DFT results

- acetic acid adsorbed on bare tetragonal SrTiO3(001), TiO2-ended, coverage 0.83 per nm², intact: r2SCAN+rVV10 (remark: the real surface's reconstruction is left out; at best metastable, as a reacted form is lower in r2SCAN+rVV10) closest bonding distance of adsorbate O to surface Ti 1.92 angstrom, closest bonding distance of adsorbate C to surface O 1.42 angstrom, maximum adsorption-induced C–O bond length change 0.148 angstrom, largest change in C-C bond length on adsorption 0.018 angstrom, maximum adsorption-induced C–H bond length change -0.003 angstrom
- m-ZrO2, nearest-neighbor Ge_Zr–F_i pair, charge 0, spin 1/2, about C1 symmetry, nucleus: O with 1 O at 2.07 Å and 3 Zr at 2.10 to 2.16 Å, 2.07 Å from the atom with the most spin: DD-PBE0 on HSE06 geometries (remark: a lower, rearranged state exists) isotropic ¹⁷O HFCC -49.2 MHz, axial component of the ¹⁷O hyperfine tensor, (A∥ − A_iso)/2 -60.8 MHz, e²qQ/h for ¹⁷O -4.06 MHz, spin-up minus spin-down electron count in the atom's Voronoi cell 0.363 electrons
- amorphous HfO2 surface model (OH coverage = 6.7 nm⁻²), band of the bend of OH bonded to two Hf (the 2nd highest in wavenumber of 6 such; 2 modes per cell), 1.2 nm² cell: rev-vdW-DF2 (remark: not checked against measurements; one small patch, and a learned potential made the glass) IR intensity per cell with the field normal to the surface 13 km/mol
- vapor-phase conversion of ScBr3 and SiCl(CH3)3 into ScBr2Cl and SiBr(CH3)3 by exchange of ligands: transition-state theory with Eckart tunneling on PBE0-D3(BJ)//ωB97X-D3(BJ) (remark: not checked against measurements; overstated, as the saddle lies below the reactants) log10 of the high-pressure-limit rate constant (cm³ molecule⁻¹ s⁻¹) at 100 °C -14.7, log10 of the high-pressure-limit rate constant (cm³ molecule⁻¹ s⁻¹) at 200 °C -14.8, log10 of the high-pressure-limit rate constant (cm³ molecule⁻¹ s⁻¹) at 300 °C -14.9, log10 of the high-pressure-limit rate constant (cm³ molecule⁻¹ s⁻¹) at 400 °C -14.9